{"compound": "intermetallic La4MgZn2", "space_group": "R-3m", "method": "r2SCAN", "5d orbital population per La atom (occupied states)": 2.6, "DOS-weighted average of E − EF over occupied La 5d states [eV]": -1.12, "4f orbital population per La atom (occupied states)": 0.1, "DOS-weighted average of E − EF over occupied La 4f states [eV]": -0.64, "3d orbital population per Zn atom (occupied states)": 9.9, "DOS-weighted average of E − EF over occupied Zn 3d states [eV]": -6.96}
{"compound": "F5KN", "space_group": "C2/m", "method": "r2SCAN+rVV10", "effective hole mass parallel to a [mₑ]": 8.3, "b-axis hole effective mass [mₑ]": 35}